{"compound": "(2×1)-reconstructed Ge(100) surface with each dimer atom capped by a single H", "system": "etch step (*Ge)2Ge(OH)2 + H2O(g) → (*Ge)Ge(OH)3 + *GeH (H2O breaking the Ge-Ge back bond; once the site has reacted with 1 H2O), cell area 1.28 nm²", "method": "r2SCAN+rVV10", "remark": "this method missed its lab check on barriers", "ΔE‡ relative to the adsorbed reactants [eV]": 1.58, "transition-state energy relative to the separated reactants [eV]": 1.07, "energy barrier for the reverse reaction [eV]": 0.90}
{"compound": "SiO₂ on Si₀.₇₅Ge₀.₂₅(110) biaxially strained to the Si lattice constant", "system": "Si atom (bonded to 1 F at 1.62 Å and 3 Si at 2.34 to 2.37 Å; bonded to the added F; 1.0 Å into the Si0.75Ge0.25 from the interface) at a Si dangling bond (backed by three Si, a centre of the Pb family) with added F (charge 0; 0.3 Å into the Si0.75Ge0.25 from the interface) in a stack", "method": "r2SCAN ΔSCF on HSE06 geometries", "remark": "atoms' shifts narrowly missed their lab check; one small model of the interface; the frozen core made Si's shifts 12% too large in test molecules", "Si 2p CLS vs. the same atom with the defect absent [eV]": 0.95}
{"compound": "orthorhombic Si₂N₂O", "space_group": "Cmc2₁, orthorhombic", "system": "C_N–C_N pair, charge 0, spin 1, about C1 symmetry, nucleus: Si with 1 O at 1.62 Å, 1 N at 1.72 Å and 2 C at 1.81 to 1.82 Å, 1.82 Å from the atom with the most spin", "method": "DD-PBE0 on HSE06 geometries", "integrated spin magnetization in the atom's Voronoi volume [electrons]": 0.032}
{"compound": "alpha-quartz GeO₂", "space_group": "P3₁21, trigonal", "system": "Feᵢ", "method": "DD-RSH-CAM", "remark": "a lower state may be missing; a charge may not be stable; the carriers may be the host's own; this method missed its lab check", "highest thermodynamically stable charge state [e]": 4}